DFT results

Calculations on a defect pair of phosphorus on the sulfur site and nitrogen on the sulfur site in molybdenite (moly disulfide) (P63/mmc) (2H polytype, at the measured lattice, charge 0, atom: Mo with 1 N at 2.00 Å, 4 S at 2.37 to 2.39 Å and 1 P at 2.42 Å, 2.0 Å from the defect) with r²SCAN ΔSCF (remark: such values missed their lab check, which had only other elements) yield a Mo 3d BE shift vs. pristine crystal of -0.13 eV, an initial-state contribution to the Mo 3d core-level shift relative to the perfect crystal of -0.11 eV and a core-hole screening component of the molybdenum 3d XPS chemical shift vs. the defect-free crystal of -0.02 eV.